| formula | space group | system | method | cell volume per atom [Å^3/atom] |
|---|---|---|---|---|
| Ru2AgNiAl4 | P4mm | - | PET-OMat-S (machine-learned potential) | 14.0 |
| Eu2BiSb2 | Immm | at 0.5 GPa | DFT-PBEsol | 29.4 |
| KZnCl3 | Pm-3m | - | DFT-HSE06 | 24.0 |
| trigonal ordered Mg0.25Cd0.5Hg0.25Te | P3m1 | - | PBEsol+D3 | 33.4 |
| Ni2AgCu3Al2 | R3m | - | DFT-PBEsol | 12.4 |
| tetragonal EuO6SrTi2 | I-42m | under 2 GPa | DFT-PBEsol | 11.6 |
| orthorhombic Au4Ti | Pnma | - | EAM (force field) | 17.5 |
| tetragonal ordered In0.25Ga0.5Al0.25P | P-42m | - | SOGGA11 | 21.7 |